Calculations on the recoil ejection of O from the surface of initially bare TiN(100), then modified (added O: 16.8 per nm²) (kick along the outward normal to the O atom, which has 2 O-Ti bonds to the surface and lies 3.24 Å below the highest atom, 0.71 nm² cell at 0 K, one trajectory after a recoil of 10.56 eV) with r²SCAN molecular dynamics yield a site-projected magnetic moment of the O (atomic spheres) at 59.4 fs of 1.24 μ_B, a site-projected magnetic moment of the O (atomic spheres) at 74.39 fs of 1.26 μ_B and a site-projected magnetic moment of the O (atomic spheres) at 89.49 fs of 1.32 μ_B.